formula	system	theory	remark	result
S at a regular Si–Si bond near the interface of SiO2 on Si0.75Ge0.25(001) held at the Si lattice constant by strain	1.6 Å into the Si0.75Ge0.25 from interface 1	HISS	one site in one model; not checked against measurements	passivation reaction energy (negative if exothermic) exchanging atoms with orthorhombic S8 (Fermi level at mid-gap of Si0.75Ge0.25) -0.78 eV; passivation reaction energy (negative if exothermic) from H2S, releasing H2 (Fermi level at mid-gap of Si0.75Ge0.25) -0.28 eV
missing O atom with S added, near the boundary of amorphous SiO2 on amorphous InGaZnO4	0.8 Å into the amorphous InGaZnO4 from interface 1	r2SCAN	one site in one model; a lower structure may be missing; the passivant doesn't stay bonded at the defect; includes a wider rearrangement of the stack; an unsure charge correction; its depth differs with its charge; not checked against measurements	passivation reaction energy with bulk orthorhombic S8 as atom reservoir (exothermic if negative), Fermi level at midgap of amorphous InGaZnO4 -1.89 eV; passivation energy by reaction with H2S and release of H2, negative if exothermic, Fermi level at midgap of amorphous InGaZnO4 -1.61 eV